Calculated properties

compound  symmetry  case  functional  computed band gap [eV]  measured
F$_{6}$MoTl  Fm$\bar{3}$m  -  TASK  0.00  -
Ba$_{2}$CaS$_{4}$Sr  P$\bar{1}$  -  PBEsol  1.97  -
Ba$_{2}$CdN$_{2}$  I4/mmm  -  PBEsol  0.33  -
monoclinic arsenic tritelluride  -  (100) plane strained biaxially by -0.8%  rev-vdW-DF2  0.30  unstrained As2Te3 (monoclinic, C2/m): band gap = 1.0 eV (0 K)
KLaO$_{6}$Zr$_{2}$  Amm2  -  HSEsol  4.73  -
C3H9ClSn  P21/m  -  rVV10  4.31  -
PbSr$_{5}$Te$_{6}$  P$\bar{3}$1m  -  HSE06  2.76  -
SnGe2SeTe2  Cm  +1.5% uniaxial strain along [010], other dimensions held  LDA  0.28  -
As$_{3}$Fe$_{2}$Pt$_{2}$SbZr$_{4}$  C2  (100) plane strained biaxially by -4.5%  PBEsol+DMFT  0.80  -
BaPdRhGe2  F222  -  SCAN  0.00  -
Au$_{2}$BiCu  Fm$\bar{3}$m  -  r2SCAN+rVV10  0.00  -
O$_{8}$P$_{2}$PbZr  C2/m  -  r2SCAN0  6.94  -
CrMgO$_{6}$PbZn  R3  -  HSE06  1.28  -
MnCo2Sn  Fm-3m  +0.5% biaxial strain in the (111) plane  r2SCAN  0.00  -
Al$_{2}$Ca$_{2}$Zn$_{5}$  P4/mmm  with the lattice vectors of Ca$_{2}$Ag$_{5}$Al$_{2}$  HSE06  0.00  -
CdH$_{10}$K$_{6}$Zn  I$\bar{4}$2m  (001) plane strained biaxially by -2%  PBEsol  3.42  -